DFT results

| Crystal | Symmetry | System | Theory | Unit-cell edge length a [Å] | Lattice parameter c [Å] | Average bond length at the dopant site (4 nearest neighbors) [Å] | Change in average atomic volume [%] |
|---|---|---|---|---|---|---|---|
| ordered In0.25Ga0.75Se0.75S0.25 | P3m1, no. 156 | aluminum on the indium site, 1 out of 4 | PBE+D3(BJ) | 3.779 | 15.91 | 2.444 | -0.988 |